DFT results

| Compound | Symmetry | Theory | Shear modulus of elasticity [GPa] | E-modulus [GPa] | Poisson's ratio ν | ρ_calc [g cm⁻³] | Bulk modulus −V(∂P/∂V) [GPa] | Universal anisotropy index (5G_V/G_R + K_V/K_R − 6) |
|---|---|---|---|---|---|---|---|---|
| La4Mo2O11 | #86 | r²SCAN+U | 59.0 | 154 | 0.31 | 6.39 | 133 | 0.09 |
| CrCoPt2 | #123 | r²SCAN | 111 | 282 | 0.26 | 14.9 | 198 | 0.40 |
| CaNiCN | #129 | r²SCAN | 77.7 | 200 | 0.29 | 4.71 | 155 | 1.4 |
| BaAg2SiS4 | #23 | r²SCAN | 18.5 | 48.7 | 0.32 | 4.56 | 40.9 | 0.96 |
| Sc2Zn2Ga | #65 | r²SCAN | 49.9 | 125 | 0.25 | 5.46 | 83.1 | 0.31 |
| Mo2TeSe3 | P3m1 | r²SCAN+rVV10 | 33.8 | 82.0 | 0.21 | 7.06 | 38.1 | 3.3 |
| C16H6CoN10 | P21/c | r²SCAN+rVV10 | 8.7 | 22.3 | 0.28 | 1.62 | 11.9 | 3.9 |
| Y2MgRhO6 | P21/c | r²SCAN | 83.5 | 217 | 0.30 | 5.88 | 178 | 0.21 |